Within r2SCAN+rVV10, a neutral Nb-on-W antisite defect (next to 3 S and 3 Te) in ordered NbWS0.5Te3.5 (space group P3m1) (36-atom host supercell) is found to have a mean outward shift of the defect site's first shell of neighbours of 0.042 Å and a largest shift of a host atom of 0.074 Å.
Within r²SCAN, a neutral In-on-Ba antisite defect in BaInP (barium indium phosphide) (space group P4/nmm) (24-atom host supercell) is found to have a mean outward shift of the defect site's first shell of neighbours of -0.282 Å and a largest shift of a host atom of 0.337 Å.